DFT results

| Crystal | System | Theory | Remark | Result |
|---|---|---|---|---|
| a-SiO2 with a surface OH coverage of 4.1 per nm² | reaction O-H* + HfCl4 → O-HfCl3* + HCl at a full inhibitor layer of benzotriazole (bound by benzotriazole + OH* → C6H4N3* + H2O; 2.1 per nm²), less one molecule per cell,, lateral cell area 1.45 nm², under 10 Pa of gas | transition-state theory on r2SCAN+rVV10 | not checked against measurements; one patch of a glass that a learned potential made; the reference layer relaxed to a lower form; the slab has a lower form; with estimated vibrations | log10(r_net / s⁻¹) per site at 150 °C, competing reactions neglected -1.2; log10(r_net / s⁻¹) per site at 250 °C, competing reactions neglected 1.5; log10(r_net / s⁻¹) per site at 350 °C, competing reactions neglected 2.0 |
| bare W(110) slab | reaction AlMe2(OiPr) → AlMe(OiPr)* + Me* (AlMe2(OiPr) = isopropoxodimethylaluminium) at a full inhibitor layer of acetylacetone (enol) (bound by Hacac → C5H7O2* + ½ H2; 2.7 per nm²), lateral cell area 1.48 nm², under 10 Pa of gas | transition-state theory on optB88-vdW//r2SCAN+rVV10 | not checked against measurements; from a constrained structure, not a true saddle; the product can fall back, so it assumes a further step that takes 1 s; with estimated vibrations | log10(r_net / s⁻¹) per site at 150 °C, competing reactions neglected -18.5; log10(r_net / s⁻¹) per site at 250 °C, competing reactions neglected -18.0; log10(r_net / s⁻¹) per site at 350 °C, competing reactions neglected -17.6 |
| bare Ru(0001) slab | reaction Ru(C6H6)(chd) → C12H13Ru* + H* (by C-H scission; Ru(C6H6)(chd) = (benzene)(1,3-cyclohexadiene)ruthenium) at a full inhibitor layer of acetylacetone (enol) (bound by Hacac → C5H7O2* + ½ H2; 2.5 per nm²), lateral cell area 1.57 nm², under 10 Pa of gas | transition-state theory on r2SCAN+rVV10 | not checked against measurements; an unconfirmed saddle; assumes that the H is carried off; the inhibitors move aside, over an unknown barrier; with estimated vibrations | log10(r_net / s⁻¹) per site at 150 °C, competing reactions neglected -3.6; log10(r_net / s⁻¹) per site at 250 °C, competing reactions neglected -3.2; log10(r_net / s⁻¹) per site at 350 °C, competing reactions neglected -2.8 |
| a-HfO2 with a surface OH coverage of 6.7 per nm² | reaction O-H* + HfCp(NMe2)3 → O-Hf(C5H5)(NMe2)2* + HNMe2 (HfCp(NMe2)3 = (cyclopentadienyl)tris(dimethylamido)hafnium) at a full inhibitor layer of hexanethiol (bound by HexSH + OH* → C6H13S* + H2O; 4.2 per nm²), less one molecule per cell,, lateral cell area 1.19 nm², under 10 Pa of gas | transition-state theory on ωB97M-V//r2SCAN+rVV10 | not checked against measurements; a surface atom is drawn up, over an unknown barrier; an unconfirmed saddle; one patch of a glass that a learned potential made; with estimated vibrations | log10(r_net / s⁻¹) per site at 150 °C, competing reactions neglected -18.6; log10(r_net / s⁻¹) per site at 250 °C, competing reactions neglected -16.4; log10(r_net / s⁻¹) per site at 350 °C, competing reactions neglected -14.9 |
| clean (100)-oriented TiN surface | reaction [C6H5N]H* + TiCl4 → [C6H5N]TiCl3* + HCl at a full inhibitor layer of aniline (bound by aniline → C6H6N* + ½ H2; 4.5 per nm²), less one molecule per cell,, lateral cell area 1.78 nm², under 10 Pa of gas | transition-state theory on rev-vdW-DF2//r2SCAN+rVV10 | not checked against measurements; a lower path may exist; from a constrained structure, not a true saddle; the top may be a constrained point on the way into the layer; with estimated vibrations | log10(r_net / s⁻¹) per site at 150 °C, competing reactions neglected -16.3; log10(r_net / s⁻¹) per site at 250 °C, competing reactions neglected -10.6; log10(r_net / s⁻¹) per site at 350 °C, competing reactions neglected -6.7 |
| β-Si3N4(0001) surface terminated with 6.0 OH nm⁻² and 6.0 NH nm⁻² | reaction N-H* + MoOF4 → N-MoOF3* + HF, lateral cell area 1.50 nm², under 10 Pa of gas | transition-state theory on r2SCAN+rVV10 | this method missed its lab check on sticking probabilities; a lower path may exist; includes a surface proton's move; other bonds change too; the slab has a lower form; with estimated vibrations | log10(r_net / s⁻¹) per site at 150 °C, competing reactions neglected -13.6; log10(r_net / s⁻¹) per site at 250 °C, competing reactions neglected -10.8; log10(r_net / s⁻¹) per site at 350 °C, competing reactions neglected -9.0; log10(r_net / s⁻¹) per site at 450 °C, competing reactions neglected -7.7 |
| a-Al2O3 with a surface OH coverage of 7.2 per nm² | reaction O-H* + MoCl5 → O-MoCl4* + HCl at a full inhibitor layer of benzenethiol (bound by PhSH + OH* → C6H5S* + H2O; 2.7 per nm²), less one molecule per cell,, lateral cell area 1.11 nm², under 10 Pa of gas | transition-state theory on rev-vdW-DF2//r2SCAN+rVV10 | not checked against measurements; one patch of a glass that a learned potential made; the slab has a lower form; with estimated vibrations | log10(r_net / s⁻¹) per site at 250 °C, competing reactions neglected -1.8; log10(r_net / s⁻¹) per site at 400 °C, competing reactions neglected -1.9; log10(r_net / s⁻¹) per site at 550 °C, competing reactions neglected -2.0 |